DFT results

Formula & Symmetry & System & Theory & E_vac − E_CBM [eV] \\
\hline
Cd5ZnSe6 & P31m & (10-10) slab, 12.8 Å thick layer & r²SCAN & 4.24 \\